Simulation summary

SCAN+rVV10 run on NiCo2Ge2 (Pmma) finished: average DOS within approximately ±0.4 eV of the Fermi level = 0.617 states/eV per atom